| Crystal | Symmetry | Functional | Result |
|---|---|---|---|
| C3Cl6 | Cm | r2SCAN+rVV10 | lattice energy (E_latt) 76.0 kJ/mol |
| C3H4O2Se | P-1 | r2SCAN+rVV10 | lattice energy (E_latt) 91.4 kJ/mol |
| mercury dihydride (HgH2) | Cmc21 | rev-vdW-DF2 | lattice energy (E_latt) 29.1 kJ/mol |
| chlorine trifluoride (ClF3) | C2/m | r2SCAN+rVV10 | lattice energy (E_latt) 51.8 kJ/mol |
| dichlorine tetroxide (Cl2O4) | P212121 | r2SCAN+D4 | lattice energy (E_latt) 37.7 kJ/mol; crystal lattice energy with the vdW correction omitted 15.2 kJ/mol |
| HgI2 | R-3m | r2SCAN+D4 | lattice energy (E_latt) 34.1 kJ/mol |
| GaGe2IBr6 | P-1 | r2SCAN+D4 | lattice energy (E_latt) 214.4 kJ/mol |
| mercury(II) bromide iodide (HgIBr) | Pmn21 | r2SCAN+rVV10 | lattice energy (E_latt) 94.0 kJ/mol |
| Hg2IBr | I4mm | r2SCAN+rVV10 | lattice energy (E_latt) 156.2 kJ/mol; crystal lattice energy with the vdW correction omitted 92.4 kJ/mol |
| HgTaI2Br5 | P1 | r2SCAN+D4 | lattice energy (E_latt) 104.5 kJ/mol |
| PdSe2Br6 | P-1 | r2SCAN+rVV10 | lattice energy (E_latt) 175.0 kJ/mol |
| TaAsF8 | P1 | r2SCAN+D4 | lattice energy (E_latt) 84.4 kJ/mol |
| silane (SiH4) | P21/c | r2SCAN+D3 | lattice energy (E_latt) 20.3 kJ/mol |
| CCl4 | I-42m | r2SCAN+rVV10 | lattice energy (E_latt) 49.7 kJ/mol |
| PClF4 | Cmcm | r2SCAN+D4 | lattice energy (E_latt) 37.2 kJ/mol |
| Pt2COCl4 | P-1 | r2SCAN+D4 | lattice energy (E_latt) 176.0 kJ/mol |